DFT results

Q: What does DFT (r2SCAN) give for ReCo3Ge5Te3 (space group Pc)?
A: The shear modulus μ is 67 GPa and the Young modulus is 166 GPa.

Task: estimate the DFT (r2SCAN) result for the (101) face of tetragonal CoReVTi3O (space group I41md, tetragonal).
Answer: γ_surf 2.48 J m⁻²

Task: estimate the r2SCAN+rVV10 result for orthorhombic Mg2KCsF6 (space group Cmcm, orthorhombic).
Answer: area-averaged γ of the equilibrium crystal shape (ECS) 0.34 J m⁻², proportion of the equilibrium particle surface occupied by the dominant facet type 61 %, flatness of the crystal's equilibrium form 3.04, elongation of the equilibrium morphology 1.03, particle sphericity from the Wulff construction 0.71 and E_form (5 nm NP) -3.507 eV atom⁻¹

Q: What does r2SCAN+rVV10 give for triclinic ScCs3Te3 (space group P-1, triclinic)?
A: The net magnetic moment μ is 0.00 μB per atom.

Task: estimate the r2SCAN+rVV10 result for Nb3Mo18Tc4S47 (space group P31m) (remark: the magnetic order is undecided).
Answer: net magnetic moment μ 0.04 μB per atom

Q: What does DFT (r2SCAN) give for the (110) face of monoclinic TiO2 (space group C2/m, monoclinic) (on: cation)?
A: The energy change upon H2O adsorption on a metal or metalloid ion is -0.90 eV, the energy change upon NH3 adsorption on a metal or metalloid ion is -1.17 eV and the adsorption energy difference (H2O minus NH3) at a metal or metalloid cation site is 0.27 eV.

Task: estimate the r2SCAN+U result for hexagonal V4Rb3CsF12 (space group P63/mmc, hexagonal).
Answer: formation energy per atom -3.02 eV atom⁻¹

Q: What does r2SCAN+rVV10 give for triclinic Hg8GdP15 (space group P1, triclinic)?
A: The formation energy per atom is -0.04 eV atom⁻¹.